Calculated properties

| Formula | Case | Method | Remark | Core-level C 1s binding-energy shift (relative to C bonded to 2 H, C and I in gaseous EtI) [eV] |
|---|---|---|---|---|
| a-HfO₂ with OH coverage of 6.7 nm⁻² | C atom (bonded to 2 H, C and I) of intact adsorbed EtI, coverage 0.84 per nm² | HSE06 ΔSCF on r²SCAN+rVV10 geometries | not checked against measurements; one small patch, and a learned potential made the glass | -1.27 |